Computed values

Compound & Space group & Theory & Remark & Calculated VBM–CBM gap [eV] \\
\hline
CClF3 & Cmc21 & DD-RSH-CAM & - & 12.17 \\
Nd₁₀Bi₃Te₃ & P6̄2m, No. 189 & r2SCAN+rVV10 & 4f levels left out & 0.00 \\
Ba₃Ho₂O₆ & I4/mmm, No. 139 & GW (G0W0@r2SCAN) & 4f levels left out & 4.41 \\
LiNiSbO₄ & P4₁22, No. 91 & HSE06 & - & 3.95 \\
ordered In₀.₇₅Al₀.₂₅As & P4̄3m, No. 215 & HSE06 & - & 1.04 \\
Ga₂SiSe & I4̄2d, No. 122 & HSE06+D3 & - & 1.81 \\
YInSe₂ & R3̄m, No. 166 & HSE06 with spin-orbit coupling & - & 1.15 \\
HfPd₆Ge & P4/mmm, No. 123 & r2SCAN & - & 0.00 \\
Ca2PbSi3O9 & P-1 & DD-r2SCANH with spin-orbit coupling & - & 6.98 \\
CuCd₂InS₄ & I4̄2m, No. 121 & an optimally tuned hybrid with spin-orbit coupling & - & 1.73 \\
Ca₄FeZr₄Ge₇O₂₈ & P1, No. 1 & r2SCAN & - & 0.91 \\
Ag₈ScGa₇O₁₆ & C2/m, No. 12 & r2SCANh & - & 2.05 \\